Calculated properties

At the PBE level, Pt2GeSi (P4mm) (remark: doubtful: it includes the strain energy of another functional's geometry) shows a formation enthalpy of -0.46 eV per atom.
According to PBE, Mo3Ni2 (C2/m, no. 12) has a volume per atom of 13.7 Å^3/atom.
According to PBE, Cd3ZnSe2Te2 (Cm) has a formation enthalpy of -0.53 eV per atom.
According to PW91, the Ga3P2As (100) surface (I-4m2, no. 119) (7.7 Å thin film) (remark: doubtful: it includes the strain energy of another functional's geometry) has a surface energy of 0.67 J m⁻².
At the PBEsol level, the rock-salt lithium hydride (110) surface (4.2 Å thin film) shows a surface energy of 0.86 J m⁻².
According to rev-vdW-DF2, AlBN2 (R3m, no. 160) has a calculated minimum vertical band gap of 3.876 eV.
According to r2SCAN, MnRhP4 (P2/m, no. 10) has a density of states within about 0.2 eV of the Fermi energy of 0.253 states/eV per atom, a spin polarization P close to the Fermi level of -18.09 % and a maximum spin magnetic moment on a single atom of 0.576 μB.
At the PBEsol level, the point defect C_{i}[0] in cerium (Ce) (Fm-3m, no. 225) (calculated in a cell of 27 atoms) shows a largest displacement magnitude among host-lattice atoms of 0.072 Å.
At the r2SCAN level, the point defect Zn_{Mn} in AuMnSn (F-43m, no. 216) (doped with 25% zinc) shows a density of states within about 0.4 eV of the Fermi energy of 0.326 states/eV per atom, a spin polarization P close to the Fermi level of 6.43 %, a total spin magnetic moment of the cell of 12.42 μB and a maximum spin magnetic moment on a single atom of 4.128 μB.
According to PBE, HfSi2N4 (Cc, no. 9) has a mean interatomic distance between hafnium and its 4 nearest neighbouring atoms of 2.098 Å.
At the PBE level, Al3BN4 (P-43m) shows an ε_s of 9.9.
At the PBE level, the K2NiF4-type Sr2CrO4 (001) surface (12.7 Å thin film) shows a work function of 2.66 eV.
At the PBE level, the 3C-silicon carbide (110) surface (F-43m, no. 216) (14.0-Å-thick slab passivated with hydrogen) shows an EA of 3.38 eV.
At the PBEsol level, a neutral Al vacancy (next to 6 Al and 4 Ni) in Rh2Ni3Al10 (P4/mmm) (30-atom cell) shows a density of states within about 0.4 eV of the Fermi energy of 0.413 states/eV per atom.
At the PBEsol level, the (11-20) surface plane of dicalcium nitride (Ca2N) (R-3m, no. 166) (3.6 Å thin film) shows a density of states within about 0.2 eV of the Fermi energy of 0.396 states/eV per atom.
According to r2SCAN, the (010) surface of FeNiB (Ima2) (5.0 Å film) (remark: doubtful: it includes the strain energy of another functional's geometry) has a surface energy of 2.92 J m⁻².